Calculated properties

Compound  System  Functional  Remark  ¹⁷O NMR quadrupolar coupling parameter C_Q [MHz]
a-InGaZnO4 (cooling rate 3 K/ps)  O atom (bonded to 1 In, 1 Ga and 1 Zn; to 2 In and 1 Ga without the defect; 1.65 Å from the defect) at an O vacancy (charge +2; the missing O was bonded to 2 In and 2 Zn; nearest metals Zn at 2.1 Å, In at 2.2 Å, In at 2.3 Å, Zn at 2.5 Å and Ga at 2.7 Å)  LAK on r²SCAN geometries  such values missed their lab check; a learned potential made the glass; includes a lasting rearrangement of the glass  5.37
non-crystalline In-Ga oxide of metal composition In:Ga = 1:5  O atom (bonded to 2 In and 2 Ga; 3.84 Å from the defect) at an O vacancy holding two H (charge +2; as one H on metal and a hydroxyl; the missing O was bonded to 3 Ga; nearest metals Ga at 1.9 Å, Ga at 1.9 Å, Ga at 3.1 Å, Ga at 3.8 Å and Ga at 3.9 Å)  LAK on r²SCAN geometries  such values missed their lab check; a learned potential made the glass  2.62
amorphous In-Ga-Zn-O (In:Ga:Zn = 1:1:4)  O atom (bonded to 1 In, 1 Ga and 2 Zn; 3.43 Å from the defect) at an O vacancy (charge +2; the missing O was bonded to 4 Zn; nearest metals Zn at 1.9 Å, Zn at 2.0 Å, Zn at 2.2 Å, Zn at 2.5 Å and Zn at 3.4 Å)  HSE06 on r²SCAN geometries  such values missed their lab check; a learned potential made the glass; includes a lasting rearrangement of the glass  2.36
non-crystalline In-Zn oxide of metal composition In:Zn = 1:2  O atom (bonded to 3 In and 1 Zn; 3.86 Å from the defect) at interstitial H (charge -1; as a hydroxyl; nearest metals In at 2.4 Å, Zn at 2.5 Å, Zn at 2.5 Å, In at 2.6 Å and Zn at 3.4 Å)  LAK on r²SCAN geometries  such values missed their lab check; a learned potential made the glass; it may ionize in a larger cell; metals trap two of the electrons, and in HSE06 such forms are almost never as stable as charge +1  -1.23